DFT results

| Crystal | Space group | System | Functional | Remark | Result |
|---|---|---|---|---|---|
| Al₃P₂As | #156 | - | LDA | - | electron effective mass 0.31 m_e |
| VNbO₅ | #6 | (001) plane strained biaxially by +0.8% | GGA-PBEsol | - | volume 12.4 Å³/atom |
| Eu₄In₂C | #141 | - | PBE+U | - | volume 30.2 Å³/atom |
| SrZn2P2 | P-3m1 | - | GGA-PBE | - | hole mass (harmonic mean over directions) 0.219 m_e |
| YInSc₂Al₂N₆ | #5 | +1.6% uniaxial deformation along [010], cell otherwise fixed | GGA-PBE | - | energy relative to the unstrained cell 2.987 meV/atom; uniaxial stress, positive in tension 5.727 GPa |
| wurtzite indium arsenide | #186 | - | GGA-PBE | - | lowest optical phonon at the zone centre (negative if imaginary) 38.72 cm⁻¹ |
| Ga₂Al₂P₃As | #6 | +3.6% (100) biaxial strain, out-of-plane dimension fixed | GFN1-xTB (tight binding) | - | energy relative to the unstrained cell 26.65 meV/atom; mean in-plane stress, positive in tension 4.949 GPa |
| GaVC₂ | #156 | (0001) plane strained biaxially by +1% | GGA-PBE | - | volume 12.7 Å³/atom |
| AlBN₂ | #164 | - | LDA | - | calculated band gap 2.06 eV |
| ZnO (zinc oxide) | - | - | GGA-PBEsol | - | lowest optical phonon at the zone centre (negative if imaginary) 94.80 cm⁻¹ |
| K₂SbNbO₆ | #25 | - | GGA-PBE | doubtful | hole mass (harmonic mean over directions) 1.284 m_e |
| Ru2RhNiAl4 | R-3m | - | PET-OMat-S (machine-learned potential) | - | volume 13.1 Å³/atom |